[PBE0-D3(BJ)//ωB97X-D3(BJ)] the gas-phase dissociative electron attachment e⁻ + MoF2(NH2) → MoF2⁻ + NH2 (remark: not checked against measurements; a ground state's spin is unsure): thermochemical threshold Eth(0 K) = 2.32 eV
[optB88-vdW//rev-vdW-DF2] Br2 adsorbed on Si-terminated tetragonal MoSi2(112) (remark: the same calculation in rev-vdW-DF2 missed its lab check on binding energies): ΔG of adsorption at 200 °C and a pressure of 10 Pa, harmonic adsorbate model = -0.37 eV, ΔG of adsorption at 300 °C and a pressure of 10 Pa, harmonic adsorbate model = -0.15 eV, ΔG of adsorption at 400 °C and a pressure of 10 Pa, harmonic adsorbate model = 0.07 eV
[DFT-r2SCAN] Co substituting for Ru at the Σ3 (112)[1-10] symmetric tilt grain boundary in CsCl-type RuAl, substituting on the most compressed Ru site, one solute atom per 0.87 nm² (remark: not checked against measurements; the host has moments that may be an artifact): solute binding energy relative to a substitutional site in bulk RuAl, negative if bound = 0.14 eV
[transition-state theory on rev-vdW-DF2//r2SCAN+rVV10] pristine Pt(111), MoCl5 adsorbed on a full inhibitor layer of 3-hexyne (bound by hexyne → C6H9* + ½ H2; 3.0 per nm²), supercell area 1.67 nm², p_gas = 10 Pa (remark: not checked against measurements; each molecule is taken to wait as the bound ion; the adsorbed precursor is ionized, so this holds only at about one per cell; with estimated vibrations): log₁₀ of the equilibrium fractional surface coverage of the undissociated molecule at 400 °C, reactions excluded = -3.5
[ωB97M-V without VV10//ωB97X-D3(BJ)] gaseous SnH3(OiPr), name: trihydrido(isopropoxo)tin (remark: not checked against measurements): rotationally averaged electronic polarisability in the static limit = 12.4 Å³
[HSE06 on r2SCAN geometries] amorphous InGaZnO4 with a low mass density of 5.24 g cm⁻³, O atom (bonded to 2 Ga and 1 Zn; 1.96 Å from the defect) at interstitial H (charge -1; as a hydroxyl; nearest metals Ga at 2.5 Å, Ga at 2.7 Å, In at 2.7 Å, Ga at 3.3 Å and Zn at 3.3 Å) (remark: such values missed their lab check; a learned potential made the glass; metals trap two of the electrons, and in HSE06 such forms are almost never as stable as charge +1; includes a lasting rearrangement of the glass): ¹⁷O quadrupolar coupling constant C_Q = -3.98 MHz
[rev-vdW-DF2] reaction Ir(chd)* → Ir* + chd* on Ir(211), chd: 1,3-cyclohexadiene (remark: this method puts whole depositions too far uphill): energy of reaction with all species adsorbed separately = -0.10 eV
[r2SCAN-D4//ωB97X-D3(BJ)] gas-phase dissociative ionization e⁻ + ZnMe(iPr) → Zn(iPr)⁺ + CH3 + 2 e⁻ (remark: not checked against measurements): thermochemical threshold Eth(0 K) = 9.60 eV
[harmonic transition-state theory on rev-vdW-DF2] CH3CHCH2_ad → CH3CHCH_ad + H_ad on TiSi2(021) (C49 phase, Si termination, axes b > c > a) (remark: this method missed its lab check on barriers; the barrier may be too low, as DFT didn't follow the whole path): log₁₀ of the forward rate constant kf (s⁻¹) at 200 °C = 5.2, log₁₀ of the forward rate constant kf (s⁻¹) at 300 °C = 6.5, log₁₀ of the forward rate constant kf (s⁻¹) at 400 °C = 7.5, log10(k_rev/s⁻¹) at 300 °C, per site at unit coverages = 3.7, reactive sticking coefficient at 300 °C (log10) = -1.7
[r2SCAN+rVV10 on rescaled rev-vdW-DF2 geometries] substitutional P impurity at a lattice site 3.1 Å beneath the (100) surface of W (remark: the same calculation in rev-vdW-DF2 missed its lab check on pure metals): substitution energy of P for W (P referenced to gas-phase PH3 minus 3/2 H2, W to solid W) = 1.21 eV, energy of segregation from the corresponding site 4.6 Å deep to this site (negative if favorable) = -0.61 eV
[ωB97M-V/SMD//B3LYP-D4 with 12 explicit outer waters] acid dissociation [Co(NO3)(H2O)5]⁺ ⇌ [Co(NO3)(OH)(H2O)4] + H⁺ in water, ligand, in any protonation state: nitrate (remark: this method missed its lab check; the method's mean absolute error on like measurements is 1.6 log units): pKa value at 25 °C = 7.8, standard reaction free energy ΔG° at 25 °C = 44.7 kJ mol⁻¹
[RPBE-D3//r2SCAN+rVV10] HCl on a GaN(10-10) slab terminated by one NH2 per top Ga atom and one H per top N atom, coverage 1.01 per nm², reacted: split into Cl (unbound) and H (on N), 1 Cl-H bond opened (remark: not checked against measurements; other products may be lower): reactive adsorption energy from the gas (negative if exothermic) = -1.54 eV
[r2SCAN+rVV10] isolated slab of 8 cation layers cleaved from bulk α-Al2O3 (corundum, R-3c) along the (01-12) plane, planes indexed using lattice constants 4.8, 4.8, 13.0 Å, surface oxygen replaced by NH, 1 on each face of the 24 Å² cell (remark: not checked against measurements; sensitive to the arrangement of H; the k-mesh can miss a band edge): Eea relative to the bulk conduction-band edge (mean of both sides) = -0.24 eV
[rev-vdW-DF2] pseudomorphic Ti/Pd(110) (remark: the same calculation in r2SCAN+rVV10 missed its lab check on wetting; a stack has a lower form in a 2×2 cell): differential formation energy per atom of monolayer 2 (reference: unstrained bulk metal) = 0.33 eV, differential formation energy per atom of monolayer 3 (reference: unstrained bulk metal) = -0.23 eV
[rev-vdW-DF2] VCl3 (vanadium trichloride) in R-3, No. 148 (remark: has imaginary modes; open d shells are described poorly without a U): minimum Cl-Cl distance = 3.269 Å, shortest Cl-V interatomic distance = 2.372 Å
[binary-encounter-Bethe (BEB) theory on Hartree-Fock orbitals with an ωB97M-V threshold] gaseous GeH2Et, name: ethyldihydridogermanium (remark: not checked against measurements): σ_ion (total, electron impact, 50 eV) = 9.75 Å², σ_ion (total, electron impact, 70 eV) = 10.0 Å², σ_ion (total, electron impact, 100 eV) = 9.45 Å², σ_ion (total, electron impact, 200 eV) = 7.18 Å², σ_ion (total, electron impact, 500 eV) = 4.07 Å², σ_ion (total, electron impact, 1000 eV) = 2.43 Å²
[rev-vdW-DF2] NbBr3 adsorbed on Si-terminated NbSi2(10-12) (remark: the surface itself rearranges): ΔZPVE on adsorption = 0.03 eV, net Bader charge of the adsorbate = -0.28 e, Δφ on adsorption at 1.53 nm² per adsorbate = 0.26 eV, harmonic ν_max of the adsorbate = 258 cm-1
[HSE06 on r2SCAN geometries] C-doped InAs (F-43m, 6.6×10²⁰ cm⁻³, 3.7% of As sites substituted), without spin-orbit coupling, r2SCAN+rVV10 cell size and shape kept as before doping, periodically spaced neutral dopants (remark: not checked against measurements): Fermi level depth below the valence band maximum (undoped host, rigid-band approximation, same hole concentration) = 0.212 eV, electronic density of states at EF from the undoped band structure, held rigid with the same number of valence band holes = 4.8e+21 per eV per cm³
[RPBE on r2SCAN geometries] Nb4N3 in I4/mmm, No. 139, vacancy-assisted copper migration, at a Nb lattice site with a paired Nb vacancy, rich limits bounded by the pure elements or by spontaneously forming vacancies, no competing compounds included (remark: the same calculation in r2SCAN missed its lab check; diffusion in real samples may be far faster): activation energy of diffusion with equilibrium vacancies, Nb-rich = 4.45 eV, activation energy of diffusion with equilibrium vacancies, N-rich = 3.07 eV
[r2SCAN-D4//ωB97X-D3(BJ)] reaction AlF(OH)2(g) + e⁻ → AlF(OH)⁺(g) + OH⁻(g) + e⁻ (remark: not checked against measurements): thermochemical threshold Eth(0 K) = 11.73 eV
[DFT-r2SCAN] interstitial H in amorphous In-Ga-Zn oxide (In:Ga:Zn = 2:2:1), charge -1, as a hydroxyl whose O is bonded to Zn at 1.99 Å, In at 2.26 Å, In at 2.47 Å, with the next O 2.32 Å from H (remark: a learned potential made the glass; this method's wavenumbers just missed their lab check): harmonic O–H stretch wavenumber = 3680 cm-1, O–H bond distance = 0.969 Å, Bader charge of H = 0.54 e
[rev-vdW-DF2//r2SCAN+rVV10] pristine Ru(0001), full inhibitor layer of iodoethane (bound by EtI → C2H4* + I* + ½ H2), surface cell area 1.57 nm², 2.5 molecules nm⁻² (remark: r2SCAN+rVV10 missed its lab check on layers' densities and losses; the first product reacted further): mean ΔEr per molecule = -2.74 eV, reaction energy for returning the most weakly bound molecule to the layer = -2.71 eV
[DD-PBE0] interstitial O in amorphous In-Ga oxide (In:Ga = 3:1), at a site where it rests at charge 0 as a peroxide ion, with O bonded to In at 2.23 Å, In at 2.24 Å, and O bonded to In at 2.07 Å, In at 2.17 Å (remark: a learned potential made the glass; not checked against measurements, and a related check on crystals missed; a single hole may be bound too weakly; one site in one model): transition level ε(0/−) measured down from the CBM = 0.40 eV, transition level ε(−/2−) measured down from the CBM = 1.59 eV, transition level ε(0/−) measured from the VBM = 2.61 eV, transition level ε(−/2−) measured from the VBM = 1.43 eV
[r2SCAN+rVV10] clean Si(001)-2×1, strained by +3.0% in its plane, reaction Ge (adatom) + Si (top layer) → Ge (top layer) + Si (adatom) (an adatom's exchange into the top layer), 2.51 nm² cell (remark: a bare dimer is flat rather than buckled in some state; on this stretched face a flat dimer may be lower): zero-point-energy correction to the energy barrier from the initial state of the path = -0.02 eV, zero-point energy correction to the reaction energy = 0.00 eV